Computed values

According to r2SCAN+rVV10, PbSn7O16 in Cmmm has a crystal density of 7.32 g/cm3, a decomposition energy ΔEd (compound minus competing phases) of 5 meV atom⁻¹ and an atomisation energy per atom of 4.87 eV atom⁻¹.